Calculated properties

PBEsol on HSE06 geometries predicts that a vanadium dopant on an Al site in wurtzite AlN (P6_3mc) (charge -1, spin 3/2, about C1 symmetry, nucleus: Al with 4 N at 1.84 to 1.90 Å, 3.13 Å from the atom with the most spin) (remark: the isotropic part lacks core polarization) has an a_iso(²⁷Al) of 8.91 MHz and a b(²⁷Al) = (A_∥ − A_iso)/2 of 0.65 MHz.
DD-PBE0 on HSE06 geometries predicts that a pair made of a La dopant on an Al site and an O vacancy (La_Al–V_O) in alpha-Al2O3 (R-3c) (charge -1, spin 1/2, about C1 symmetry, nucleus: Al with 5 O at 1.87 to 2.06 Å, 2.96 Å from the atom with the most spin) (remark: the isotropic part lacks core polarization) has an a_iso(²⁷Al) of -48.2 MHz and a b(²⁷Al) = (A_∥ − A_iso)/2 of 1.78 MHz.